r²SCAN gives a (001) slab of NbRhPt₃ (about 8 Å thick ({110} on the underlying tetragonal axes), with Ti for the outermost Nb) a density of states within about 0.2 eV of the Fermi level of 0.779 states/eV per atom.